Compound	Space group	Case	Method	Remark	Result
HfZrO4	Pc	Al on Zr's site next to a vacancy of O, polar orthorhombic phase, Hf and Zr in alternate (001) planes, charge 0, spin 1/2, on the O site with 2 Hf and 2 Zr at a mean 2.19 Å, about C1 symmetry, nucleus: Hf with 6 O at 2.03 to 2.23 Å, 3.52 Å from the atom with the most spin	PBEsol on HSE06 geometries	hardly checked against measurements for such a metal; the isotropic part lacks core polarization	isotropic ¹⁷⁷Hf hyperfine coupling a 88.2 MHz; axial ¹⁷⁷Hf hyperfine coupling b (A∥ = a + 2b) 10.4 MHz
substrate-free ZrO2 film 6 cation layers thick, cut parallel to the (010) plane of the non-polar Pbcn crystal	-	5.0 x 5.6 x 5.2 Å reference cell for hkl, uncovered surfaces	r²SCAN+rVV10	this method missed its lab check; the Pbcn crystal isn't quite a minimum; it may have no barrier to the lower form; only metastable	change from the bulk in the spacing between cation layers 1 and 2 (counted from the surface, mean of both faces) 0.9 %; change from the bulk in the spacing between cation layers 2 and 3 (counted from the surface, mean of both faces) 0.6 %; change from the bulk in the spacing between cation layers 3 and 4 (counted from the surface, mean of both faces) 0.7 %
silylation channel of the gas-phase Ti(CH3)Cl3 + SiHCl3 reaction leading to Ti(SiCl3)Cl3 + CH4	-	-	r²SCAN-D4//ωB97X-D3(BJ)	not checked against measurements	activation enthalpy at 298 K (from separated reactants, singlet path) 105.8 kJ/mol
4H-SiC	P63mc	vanadium on the Si site paired with antisite Si on the C sublattice, 4H polytype, charge 0, spin 1/2, on the quasi-cubic site of C and the quasi-cubic site of Si, about C1 symmetry, nucleus: Si with 4 C at 1.86 to 1.94 Å, 2.68 Å from the atom with the most spin	PBEsol on HSE06 geometries	-	net spin on the atom (in its Voronoi cell) 0.022 electrons